Simulation summary

crystal & system & theory & remark & result \\
\hline
Si substituting for Mo at the coincidence interface of tetragonal MoSi2(110) with Ti-terminated TiN(111) & one antisite atom per 0.71 nm², matched at 4:9 surface cells, rotated by 0.1°, TiN strained by 0.9% and 0.6% & DFT (r2SCAN) & not checked against measurements; an idealized interface, with no sites tried inside the TiN; the conductor would break within itself first & free-surface segregation energy in MoSi2, antisite on the MoSi2 fracture surface, referenced to a bulk substitutional site (negative if bound) -4.21 eV \\
Si on the Mo site at the coincidence interface between the (110) face of tetragonal MoSi2 and two graphene layers & antisite coverage 1 atom per 0.71 nm², 4 surface cells matched to 13, twisted by 13.9°, graphene lattice strained 2.1% and 1.8% & r²SCAN+rVV10 & not checked against measurements; an idealized interface, with no sites tried inside the graphene & free-surface segregation energy in MoSi2, antisite on the MoSi2 fracture surface, referenced to a bulk substitutional site (negative if bound) -4.30 eV \\
B substituting for Si at the coincidence interface of tetragonal MoSi2(110) with bcc Ta(110) & one solute atom per 1.06 nm², matched at 3:7 surface cells, rotated by 24.7°, Ta strained by 1.4% and -3.1% & DFT (r2SCAN) & not checked against measurements; an idealized interface, with no sites tried inside the Ta; the conductor would break within itself first & free surface segregation energy, substitutional bulk MoSi2 reference, solute at the Ta fracture surface, negative for binding -0.73 eV \\